Calculations on YSH in P-6m2, hexagonal (+0.8% biaxial strain in the (11-20) plane) with r2SCAN yield a volume of 15.4 Å³/atom.
With MACE-MPA-0 (machine-learned potential), we obtain for Ga3NAs2 in P3m1, trigonal (+1.2% biaxial strain in the (10-10) plane) an energy relative to the unstrained cell of 1.910 meV/atom and a mean in-plane stress, positive in tension of 1.313 GPa.
With PBEsol, we obtain for Sn5GeSi4C2 in Cm, monoclinic (+2% biaxial strain in the (001) plane, other dimensions held) an energy relative to the unstrained cell of 9.993 meV/atom and a mean in-plane stress, positive in tension of 3.545 GPa.
Calculations on SnPb3Ge4 in P3m1, trigonal with LDA yield an energy of formation of 0.23 eV/atom.
With PBEsol, we obtain for Ni2CuGa in I-4m2, tetragonal a density of states within about 0.2 eV of the Fermi level of 0.547 states/eV per atom, a mean Fermi velocity of 4.711 10⁵ m/s, a shear modulus (Hill average) of 63.89 GPa, a Young's modulus (Hill average) of 172.3 GPa, an elastic constant C11 of 236.9 GPa and an elastic constant C12 of 165.2 GPa.
Calculations on LuCu4In in F-43m, cubic (+2.4% biaxial strain in the (001) plane) with PET-MAD-S 1.6 (machine-learned potential) yield an energy relative to the unstrained cell of 8.652 meV/atom and a mean in-plane stress, positive in tension of 3.820 GPa.
With r2SCAN, we obtain for NiPtCu8 in P4/m, tetragonal (+0.8% biaxial strain in the (001) plane) a lowest optical phonon at the zone centre (negative if imaginary) of 111.2 cm⁻¹.
With MGGAC, we obtain for FePdCu2 in P4mm, tetragonal (+2% uniaxial strain along [100], other dimensions held) a density of states within about 0.2 eV of the Fermi level of 0.519 states/eV per atom, a mean Fermi velocity of 4.763 10⁵ m/s, a spin polarisation near the Fermi level of -46.67 % and a largest spin moment on one atom of 3.218 μB.